Compound  System  Method  Bader charge of the reacting S atom at the transition state [e]  Bader charge of the reacting F atom at the transition state [e]
bare 4H-SiC(11-20)  etch step SF6(g) → 4 F (each on 1 Si) + SF2 (on 1 C) (SF6 breaking its S-F bond), 1.07 nm² cell  r2SCAN+rVV10  3.81  -0.71